We ran DFT-PBE on the neutral C interstitial in TaMo$_{3}$N$_{4}$ in P$\bar{3}$m1 (32-atom cell, from the pure elements) and found that its E$_{f}$ is 3.89 eV.
We ran MACE-MPA-0 (machine-learned potential) on a neutral O interstitial in TiB in Pnma (32-atom cell, Ti-rich) and found that its E$_{f}$ is -2.29 eV.
When the neutral Zn vacancy (site 3 of 4) in ordered Mg$_{0.2}$Zn$_{0.8}$O in Cm (30-atom cell, from the pure elements) is calculated with SevenNet-l3i5+D3(BJ) (machine-learned potential), the E$_{f}$ is 5.65 eV.
We ran PET-OMat-S+D3(BJ) (machine-learned potential) on a neutral S vacancy (site 7 of 12) in Ca4Hf3ZrS12 in Pm (40-atom cell, from the pure elements) and found that its E$_{f}$ is 3.72 eV.
When a neutral vacancy in gold (Au) (27-atom cell, from the pure elements) is calculated with revPBE+D3(BJ) (remark: doubtful: it includes the strain energy of another functional's geometry), the E$_{f}$ is 0.93 eV. When Au (Fm-3m) is measured, the vacancy formation energy is 0.98 eV (single vacancy; centre of several quenching determinations).
We ran MACE-MPA-0 (machine-learned potential) on a neutral native Co interstitial in CoNi$_{2}$S$_{4}$ in I4$_{1}$/amd (28-atom cell, from the pure elements) and found that its E$_{f}$ is 0.02 eV.
We ran PBE+D3 on the neutral Bi vacancy (site 6 of 8) in ordered Bi$_{2}$Se$_{1.5}$Te$_{1.5}$ in Pm (40-atom cell, from the pure elements) (remark: doubtful: it includes the strain energy of another functional's geometry) and found that its E$_{f}$ is 1.88 eV.
We ran DFT (r2SCAN) on a neutral Ar interstitial in Sc3AlN4 in P-43m (32-atom cell, from the pure elements) and found that its E$_{f}$ is 5.74 eV.
We ran DFT (r2SCAN) on a neutral Ru vacancy (site 2 of 2) in ScRu2 in P63/mmc (36-atom cell, Ru-rich) (remark: doubtful: it includes the strain energy of another functional's geometry) and found that its E$_{f}$ is 2.73 eV.
We ran DFT-PBEsol on the neutral N vacancy in tungsten mononitride (WN) in P6$_{3}$/mmc (32-atom cell, W-rich) and found that its E$_{f}$ is 0.65 eV.
When the neutral N interstitial in Cu$_{3}$Sn in P6$_{3}$/mmc (24-atom cell, Cu-rich) is calculated with DFT (LDA) (remark: doubtful: it includes the strain energy of another functional's geometry), the E$_{f}$ is 1.74 eV.
We ran DFT (r2SCAN) on neutral interstitial H (Hᵢ) in ordered In₀.₅Al₀.₅GaO₃ in P1 (30-atom cell, from the pure elements) and found that its E$_{f}$ is 1.37 eV.
When a neutral Ag vacancy in Ag in Fm-3m (27-atom cell, from the pure elements) is calculated with SCC-DFTB (tight binding), the E$_{f}$ is 1.35 eV. As measured, Ag (Fm-3m) has a vacancy formation energy of 1.1 eV (average of experimental values).
We ran PET-OMat-S (machine-learned potential) on the neutral Se vacancy (site 4 of 4) in TaSSe in P3m1 (36-atom cell, from the pure elements) (remark: doubtful: it includes the strain energy of another functional's geometry) and found that its E$_{f}$ is 2.61 eV.
We ran DFT (LDA) on a neutral native Zn interstitial in Sc$_{4}$MgZnS$_{8}$ in F$\bar{4}$3m (28-atom cell, from the pure elements) (remark: doubtful: it includes the strain energy of another functional's geometry) and found that its E$_{f}$ is 1.12 eV.
We ran rev-vdW-DF2 on the neutral O vacancy in MgSn$_{3}$O$_{4}$ in I4mm (32-atom cell, from the pure elements) and found that its E$_{f}$ is 4.53 eV.
When a neutral Cd-on-Te antisite in ordered CdTe$_{0.5}$Se$_{0.5}$ in C222 (under -3.6% of biaxial strain in the (110) plane ({100} on the underlying cubic axes), 32-atom cell, from the pure elements) is calculated with DFT (r2SCAN) (remark: doubtful: it includes the strain energy of another functional's geometry), the E$_{f}$ is 2.42 eV.
We ran DFT (r2SCAN) on the neutral O vacancy (site 4 of 4) in ordered Hf$_{0.5}$Ti$_{0.5}$O$_{2}$ in P2$_{1}$ (24-atom cell, from the pure elements) (remark: doubtful: it includes the strain energy of another functional's geometry) and found that its E$_{f}$ is 5.49 eV.
When the neutral S vacancy (site 1 of 2) in ordered GeS$_{0.4}$Te$_{0.6}$ in Cm (30-atom cell, from the pure elements) is calculated with DFT (LDA) (remark: doubtful: it includes the strain energy of another functional's geometry), the E$_{f}$ is 2.55 eV.
When a neutral As-on-Ga antisite in CuPt-ordered In$_{0.5}$Ga$_{0.5}$As in R3m (28-atom cell, from the pure elements) is calculated with DFT (LDA) (remark: doubtful: it includes the strain energy of another functional's geometry), the E$_{f}$ is 1.66 eV.
When the neutral Hf vacancy (site 1 of 2) in ordered Hf$_{0.75}$Zr$_{0.25}$O$_{2}$ in P2/m (24-atom cell, from the pure elements) is calculated with PET-OMat-S (machine-learned potential), the E$_{f}$ is 16.97 eV.
We ran DFT-PBE on the neutral Be vacancy in Be$_{4}$NiSi in F$\bar{4}$3m (24-atom cell, from the pure elements) (remark: doubtful: it includes the strain energy of another functional's geometry) and found that its E$_{f}$ is 0.16 eV.
When the neutral N interstitial in rutile vanadium dioxide (24-atom cell, O-rich) is calculated with DFT-PBEsol, the E$_{f}$ is 3.63 eV.
We ran DFT-PBEsol on the neutral H interstitial in titanium monosilicide (TiSi) in Cmmm (32-atom cell, Ti-rich) and found that its E$_{f}$ is 0.57 eV.
When a neutral Sc-on-Ga antisite in Sc$_{2}$GaAlN$_{4}$ in R3m (32-atom cell, from the pure elements) is calculated with DFT-PBE, the E$_{f}$ is -3.67 eV.
When a neutral Se-on-S antisite (site 4 of 5) in WMo$_{3}$S$_{5}$Se$_{3}$ in Cm (24-atom cell, from the pure elements) is calculated with PBE+D3(BJ), the E$_{f}$ is 0.57 eV.
We ran WC on a neutral native Sc interstitial in ScInO$_{3}$ in P6$_{3}$/mmc (30-atom cell, from the pure elements) (remark: doubtful: it includes the strain energy of another functional's geometry) and found that its E$_{f}$ is 0.90 eV.
We ran TPSS on a neutral Al-on-Sb antisite (next to 1 Al and 3 Ga) in Ga2AlPSb2 in P3m1 (24-atom cell, from the pure elements) (remark: doubtful: it includes the strain energy of another functional's geometry) and found that its E$_{f}$ is 1.60 eV.
When the neutral Y vacancy in AlB2-type yttrium disilicide (24-atom cell, Y-rich) is calculated with DFT-PBE (remark: doubtful: it includes the strain energy of another functional's geometry), the E$_{f}$ is 3.18 eV.
We ran WC on a neutral Ge-on-Si antisite in SnGeSi2O8 in C2/m (36-atom cell, from the pure elements) (remark: doubtful: it includes the strain energy of another functional's geometry) and found that its E$_{f}$ is 3.37 eV.
When the neutral Ga vacancy in gallium nitride (GaN) (under +4.5% of biaxial strain in the (0001) plane, 36-atom cell, N-rich) is calculated with PET-OMat-S (machine-learned potential), the E$_{f}$ is 5.89 eV.
When a neutral native Si interstitial in RuCoNi$_{2}$Si$_{8}$ in P4/mmm (24-atom cell, from the pure elements) is calculated with MACE-MPA-0 (machine-learned potential), the E$_{f}$ is 2.38 eV.